DFT results

ordered In0.5Al0.5Te(110) slab in I4/mcm, No. 140; r2SCAN+rVV10; ionization potential: 4.53 eV
Ba1 O6 Te1 Ti1(010) slab in Pmc2_1, No. 26; r2SCAN+rVV10; ionization potential: 6.37 eV
Cs3 Se4 V1(010) slab in Pnma, No. 62; r²SCAN; ionization potential: 3.81 eV
In1 S2 Sc1(0001) slab in R-3m, No. 166; r²SCAN; ionization potential: 4.69 eV
SiSeS in Pmmn, (001) surface; r2SCAN+rVV10; ionization potential: 5.02 eV
Ge1 Ni1 O6 Y2(112) slab in P2_1/c, No. 14; r2SCAN+U; ionization potential: 6.34 eV
Au1 H3 K1(100) slab in I4/mmm, No. 139; r2SCAN+rVV10; ionization potential: 4.94 eV
O2 Si1(010) slab in Pm, No. 6; r²SCAN; ionization potential: 7.09 eV; vs measured: O2 Si1 (amorphous): ionisation energy 9.4 eV
Ba5 Hf4 O14 Pd1(001) slab in P4/m, No. 83; r2SCAN+rVV10; ionization potential: 3.49 eV
S3 Sb1 Y1(100) slab in Pnma, No. 62; r²SCAN; ionization potential: 5.85 eV
SeO2 in P41212, (101) surface; r2SCAN+rVV10; ionization potential: 7.37 eV
Ag2PdO3 in C2/m, (201) surface; r²SCAN; ionization potential: 5.03 eV
Al2 Mg1 P4 Si1(102) slab in I-42m, No. 121; r2SCAN+rVV10; ionization potential: 5.79 eV
B3 Cu1 S3 Se1(101) slab in Immm, No. 71; r²SCAN; ionization potential: 4.68 eV
Cd1 In4 P4 Se1(11-20) slab in R3m, No. 160; r2SCAN+rVV10; ionization potential: 5.47 eV
Br2 Cd1 Cl1 Cs1(211) slab in P4/mmm, No. 123; r²SCAN; ionization potential: 7.20 eV
Be1 O3 Zn2(010) slab in Cmc2_1, No. 36; r²SCAN; ionization potential: 6.34 eV
β-BiFeO3(120) slab in Pnma, No. 62; r2SCAN+U; ionization potential: 5.67 eV
ilmenite MgSnO3(0001) slab; r²SCAN; ionization potential: 6.21 eV
As2 O9 Te2(0001) slab in R-3c, No. 167; r²SCAN; ionization potential: 5.86 eV
ZnGa2TiN4 in I-42m, (102) surface; r²SCAN; ionization potential: 4.89 eV
K3 N3 W1(100) slab in Cmcm, No. 63; r²SCAN; ionization potential: 1.65 eV
Ga2 Te5(001) slab in P2_1/c, No. 14; r2SCAN+rVV10; ionization potential: 5.10 eV
Ca2InS3 in P-3m1, (10-12) surface; r2SCAN+rVV10; ionization potential: 4.19 eV